Computed values

* Ag3AuIn in Pnma: r2SCAN formation energy -0.1 eV/atom
* ε-SnCu$_3$ in Pmmn, nitrogen interstitial: r2SCAN binding energy of one added N atom -1.80 eV, volume that one added N atom takes up 14.8 Å³, change of the cell's net moment with one N atom added 0.00 μB